DFT results

crystal, space group, system, theory, remark, substitution energy [eV]
ZrHfSi2O8, "I-4m2, no. 119", "Bi on the Hf site, 1 out of 4", PBE, doubtful, 8.66
Pt3SSe5, P3m1, "Cr substituting for Pt (site 2 of 3), 1 in 12", vdW-DF-C09, doubtful: it includes the strain energy of another functional's geometry, -0.46
CuPt-ordered Ga2AsSb, R3m, "Ge substituting for As, 1 in 7", PBE, -, 0.75
2H-SiC, -, "Ga on the Si site, 1 out of 18", PBEsol, -, 2.57